{"compound": "dissociative attachment process e + BHI → I⁻ + BH in the gas phase", "method": "ωB97M-V//ωB97X-D3(BJ)", "remark": "not checked against measurements", "thermochemical threshold energy at 0 K [eV]": -0.26}
{"compound": "dissociative electron ionisation of an isolated BF(OH₂) molecule giving neutral B(OH₂), F⁺ and 2 outgoing electrons", "method": "PBE0-D3(BJ)//ωB97X-D3(BJ)", "remark": "not checked against measurements; the neutral has a lower form", "thermochemical threshold energy at 0 K [eV]": 24.81}
{"compound": "gas-phase dissociative electron attachment e⁻ + GeMe2Cl2 → GeMe2Cl + Cl⁻", "method": "B2GP-PLYP-D3(BJ)//ωB97X-D3(BJ)", "remark": "not checked against measurements", "thermochemical threshold energy at 0 K [eV]": 0.75}
{"compound": "gas-phase dissociative electron attachment e⁻ + BCl2(NHtBu) → BCl2⁻ + NHtBu", "method": "r²SCAN-D4//ωB97X-D3(BJ)", "remark": "not checked against measurements", "thermochemical threshold energy at 0 K [eV]": 4.09}
{"compound": "the gas-phase dissociative ionization e⁻ + (SiMe2OMe)2O → (CH3)2SiOSi(CH3)2OCH3 + OCH3⁺ (rearranged) + 2 e⁻", "system": "parent molecule: 1,3-dimethoxytetramethyldisiloxane", "method": "ωB97M-V//ωB97X-D3(BJ)", "remark": "not checked against measurements", "thermochemical threshold energy at 0 K [eV]": 12.44}
{"compound": "dissociative electron ionisation of an isolated TiF₂Cl molecule giving neutral TiF₂, Cl⁺ and 2 outgoing electrons", "method": "ωB97M-V//ωB97X-D3(BJ)", "remark": "not checked against measurements", "thermochemical threshold energy at 0 K [eV]": 17.74}
{"compound": "the gas-phase dissociative ionization e⁻ + PGMEA → CH3OCH2CH(CH3)OCO + CH3⁺ + 2 e⁻", "system": "parent molecule: 1-methoxy-2-propyl acetate", "method": "PBE0-D3(BJ)//ωB97X-D3(BJ)", "thermochemical threshold energy at 0 K [eV]": 13.92}
{"compound": "gas-phase dissociative ionization e⁻ + Zr(OiPr)3 → Zr(OiPr)2 + OiPr⁺ (rearranged) + 2 e⁻", "method": "r²SCAN-D4//ωB97X-D3(BJ)", "remark": "not checked against measurements; a ground state's spin is unsure", "thermochemical threshold energy at 0 K [eV]": 10.82}
{"compound": "dissociative electron ionisation of an isolated WO(OH)₂ molecule giving neutral W(OH)₂, O⁺ and 2 outgoing electrons", "method": "r²SCAN-D4//ωB97X-D3(BJ)", "remark": "not checked against measurements; a ground state's spin is unsure", "thermochemical threshold energy at 0 K [eV]": 21.70}
{"compound": "the gas-phase dissociative ionization e⁻ + HfCp2(OMe)2 → HfCp2(OMe) + OCH3⁺ (rearranged) + 2 e⁻", "method": "r²SCAN-D4//ωB97X-D3(BJ)", "remark": "not checked against measurements", "thermochemical threshold energy at 0 K [eV]": 11.55}
{"compound": "gas-phase dissociative ionization e⁻ + i-C4H10 → iPr⁺ + CH3 + 2 e⁻", "system": "parent molecule: isobutane", "method": "B2GP-PLYP-D3(BJ)//ωB97X-D3(BJ)", "remark": "this method's mean absolute error is over its lab check's limit", "thermochemical threshold energy at 0 K [eV]": 10.91}
{"compound": "dissociative electron capture by gaseous BH(OH)₂ to form the BH(OH)⁻ anion and neutral OH", "method": "B2GP-PLYP-D3(BJ)//ωB97X-D3(BJ)", "remark": "not checked against measurements", "thermochemical threshold energy at 0 K [eV]": 6.36}
{"compound": "the gas-phase dissociative electron attachment e⁻ + C2H5Cl → CH2ClCH2 + H⁻", "system": "parent molecule: chloroethane", "method": "CCSD(T)//ωB97X-D3(BJ)", "remark": "not checked against measurements", "thermochemical threshold energy at 0 K [eV]": 3.58}
{"compound": "gas-phase dissociative electron attachment e⁻ + SiHMeCl → SiHCl⁻ + CH3", "method": "CCSD(T)//ωB97X-D3(BJ)", "remark": "not checked against measurements", "thermochemical threshold energy at 0 K [eV]": 1.28}
{"compound": "gas-phase dissociative electron attachment e⁻ + SiMe(NHMe) → SiMe + NHMe⁻", "method": "PBE0-D3(BJ)//ωB97X-D3(BJ)", "remark": "not checked against measurements", "thermochemical threshold energy at 0 K [eV]": 3.89}
{"compound": "gas-phase dissociative ionization e⁻ + In(MeCp) → In + MeCp⁺ + 2 e⁻", "method": "B2GP-PLYP-D3(BJ)//ωB97X-D3(BJ)", "remark": "not checked against measurements; a ground state's spin is unsure", "thermochemical threshold energy at 0 K [eV]": 11.11}
{"compound": "electron-impact ion-pair formation from gas-phase LaHCl₂ giving LaHCl⁺ and Cl⁻", "method": "PBE0-D3(BJ)//ωB97X-D3(BJ)", "remark": "not checked against measurements", "thermochemical threshold energy at 0 K [eV]": 7.54}
{"compound": "gas-phase ion-pair formation e⁻ + ZrEtCl2 → ZrEtCl⁺ + Cl⁻ + e⁻", "method": "CCSD(T)//ωB97X-D3(BJ)", "remark": "not checked against measurements", "thermochemical threshold energy at 0 K [eV]": 8.21}
{"compound": "gas-phase ion-pair formation e⁻ + Ti(C5Me5)(OMe)3 → Ti(C5Me5)(OMe)2⁺ + OCH3⁻ + e⁻", "method": "ωB97M-V//ωB97X-D3(BJ)", "remark": "not checked against measurements", "thermochemical threshold energy at 0 K [eV]": 8.07}
{"compound": "gas-phase dissociative electron attachment e⁻ + SiCl2(SMe) → SiCl2⁻ + SMe", "method": "CCSD(T)//ωB97X-D3(BJ)", "remark": "not checked against measurements", "thermochemical threshold energy at 0 K [eV]": 0.72}
{"compound": "the gas-phase dissociative electron attachment e⁻ + Si(O)H(OH) → Si(O)H + OH⁻", "method": "ωB97M-V//ωB97X-D3(BJ)", "remark": "not checked against measurements", "thermochemical threshold energy at 0 K [eV]": 3.71}
{"compound": "dissociative electron ionisation of an isolated IF₇ molecule giving neutral IF₆, F⁺ and 2 outgoing electrons", "method": "PBE0-D3(BJ)//ωB97X-D3(BJ)", "remark": "not checked against measurements", "thermochemical threshold energy at 0 K [eV]": 18.67}
{"compound": "gas-phase dissociative ionization e⁻ + TiCl2(NMe2)2 → TiCl(NMe2)2 + Cl⁺ + 2 e⁻", "method": "B2GP-PLYP-D3(BJ)//ωB97X-D3(BJ)", "remark": "not checked against measurements", "thermochemical threshold energy at 0 K [eV]": 17.65}
{"compound": "the gas-phase dissociative ionization e⁻ + GeH2I → GeHI + H⁺ + 2 e⁻", "method": "CCSD(T)//ωB97X-D3(BJ)", "remark": "not checked against measurements", "thermochemical threshold energy at 0 K [eV]": 15.55}